BaGa3Sn [#107] was studied in r2SCAN, where its interband ε_2 averaged over 800–2500 nm equals 32.